With r²SCAN+rVV10//rev-vdW-DF2, we obtain for the reaction MoH2(cyclo[CCHCHCHCH])(Cp)* → MoH2(Cp)* + cyclo[CCHCHCHCH]* on Mo(111) (remark: this method puts whole depositions too far uphill) a reaction energy with each species adsorbed separately of -0.26 eV. Calculations on zinc blende AlN doped with 45.8% Sc on the cation sites (zero stress, one Al₂₆Sc₂₂N₄₈ special quasirandom structure (SQS)) with GGA-PBEsol (remark: not checked against measurements) yield an energy above the wurtzite phase of 127.7 meV per formula unit. Calculations on the gas-phase reaction Al(iPr-amd)(CH3)2 → Al(CH3CH(CH2)NC(CH3)NCH(CH3)CH3)(CH3) + CH4 (iPr-amd: N,N'-diisopropylacetamidinate) with CCSD(T)//PBE0-D3(BJ) (remark: not checked against measurements) yield a heat of reaction, ΔH, at 298 K of 133.0 kJ mol⁻¹. Calculations on a Ga atom (neighbours O at 1.79, 1.80 and 1.90 Å; H at 1.62 Å; nearest metal Zn at 3.00 Å; 1.62 Å from the defect) at an O vacancy holding two H (charge 0; as two H on metals; the missing O was bonded to 2 Ga and 1 Zn; nearest metals Ga at 1.7 Å, Ga at 1.9 Å, Zn at 2.0 Å, Zn at 3.8 Å and In at 3.9 Å) in amorphous InGaZnO₄ with HSE06 on r²SCAN geometries (remark: such values missed their lab check; a learned potential made the glass; the sign means little, as η is near 1) yield a NQCC C_Q for Ga-71 of 17.7 MHz and a quadrupole asymmetry parameter η of 0.99. Calculations on the aqueous reaction H2O + SiH(OH)(SiH3)2 → Si(OH)2(SiH3)2 + H2 (undissociated molecules at 1 mol/L in pure water, no explicit solvent) with ωB97M-V/C-PCM//B3LYP-D4 (remark: checked against only a few measurements) yield a Gibbs free energy of reaction at 25 °C of -81.1 kJ mol⁻¹. With RPBE//r²SCAN+rVV10, we obtain for the reaction H* + H* → H2(g) (recombinative desorption) at two top atoms that surface each other across a trough (Ge-H and Ge-H) on (110) face of germanium capped with hydrogen atoms (slab model with a 1.36 nm² lateral cell) (remark: not checked against measurements) a net reaction energy to the desorbed, separated products of 1.26 eV, a pre-desorption reaction energy (to adsorbed products) of 1.27 eV and a desorption energy of the volatile product of -0.01 eV. With rev-vdW-DF2, we obtain for substitutional C on the Te site in freestanding 2H-MoTe₂ monolayer a stable defect charge q (EF = midgap) of 0.00 e. With transition-state theory on ωB97M-V//r²SCAN+rVV10, we obtain for the reaction O-Hf(NEt2)3* + NH3 → O-Hf(NH2)(NEt2)2* + HNEt2 (co-reactant's ligand exchange; following O-H* + Hf(NEt2)4 → O-Hf(NEt2)3* + HNEt2; the grafted Hf is bonded to one O and one OH of the surface) on α-cristobalite SiO₂(101) with single silanols (one OH per surface Si) at 4.9 per nm² (slab model with a 1.63 nm² lateral cell) (remark: r2SCAN+rVV10 missed its lab check on barriers; a higher saddle may lie on the way; a lower path may exist) a log10 of the rate in s⁻¹ per unoccupied site for gas-phase reactant at 1 Torr crossing the barrier at 100 °C of -4.9, a log10 of the rate in s⁻¹ per unoccupied site for gas-phase reactant at 1 Torr crossing the barrier at 200 °C of -3.5, a log10 of the rate in s⁻¹ per unoccupied site for gas-phase reactant at 1 Torr crossing the barrier at 300 °C of -2.6, a log10 of the rate in s⁻¹ per unoccupied site for gas-phase reactant at 1 Torr crossing the barrier at 400 °C of -1.9, a log10 of the rate constant in s⁻¹ from the adsorbed state at 100 °C of -2.2 and a log10 of the rate constant in s⁻¹ from the adsorbed state at 200 °C of 0.9. Calculations on an O atom (neighbours Ga at 1.78 Å (which has 4 O), Zn at 1.87 Å (4 O), Zn at 1.96 Å (4 O)) in a-InGaZnO (In:Ga:Zn = 1:3:2) (sample 3, generated by quenching, no defect introduced, smeared by 1 eV, energy axis anchored to the peak position measured for ZnO) with LAK with a full core hole on r²SCAN geometries (remark: such values missed their lab check; a learned potential made the glass) yield a leading-edge position of the O K-edge XAS at σ_abs = 0.25 Mb of 532.06 eV, an O K-edge XAS centroid (528–548 eV) of 538.63 eV, an O K-edge XAS peak position (1st of 3 peaks) of 534.2 eV, an E_peak (O K-edge XAS, 2nd of 3 peaks) of 536.9 eV and an O K-edge absorption peak energy (3rd of 3 peaks) of 541.5 eV. Calculations on the reaction Ta(NH2)Cp(CO)* → Ta(NH2)(Cp)* + CO* on N-terminated ε-TaN(10-11) with harmonic transition-state theory on RPBE//rev-vdW-DF2 yield a log10 of the forward rate constant in s⁻¹ at 200 °C of -3.3, a log10 of the forward rate constant in s⁻¹ at 300 °C of -0.4, a log10 of the forward rate constant in s⁻¹ at 400 °C of 1.6 and a log₁₀(k_−1/s⁻¹), reverse step, per site with θ = 1 for each reacting adsorbate, T = 300 °C of 7.7. Calculations on a surface Si atom (bonded to 4 Ni and Si, and to B of the adsorbate; 0.1 Å above the adsorbate-free surface's top heavy atom) beside reacted BF3 (split into BF2 (on Si) and F (on Si)) on clean NiSi(010) (Pnma setting, b the shortest axis) (θ = 0.89 nm⁻²) with r²SCAN on r²SCAN+rVV10 geometries (remark: the thin slab distorts; the surface is metastable, as it has a lower form; other products may be lower) yield a net Bader charge of the silicon atom in the ground state of 0.73 e and a Bader charge of Si with the core hole (hole charge included) of -0.49 e. Calculations on SiF₃CH₃ on Si-terminated MnP-type RhSi(011), axes b < a < c with detailed balance with unit sticking on r²SCAN+rVV10//rev-vdW-DF2 (remark: the same calculation in rev-vdW-DF2 missed its lab check on binding energies) yield a base-10 logarithm of the desorption rate constant in s⁻¹ at 200 °C of 11.8, a base-10 logarithm of the desorption rate constant in s⁻¹ at 300 °C of 12.4 and a base-10 logarithm of the desorption rate constant in s⁻¹ at 400 °C of 12.7.